Simulation summary

LAK on r2SCAN geometries run on amorphous InGaZnO₄ quenched at 270 K/ps, O atom (bonded to 3 In and 1 Zn at 2.06 to 2.30 Å) (the lower in coupling of 2 such), pristine, quenched model 4 (remark: such values missed their lab check; a learned potential made the glass; the sign means little, as η is near 1) finished: quadrupole coupling C_Q of ¹⁷O = -1.73 MHz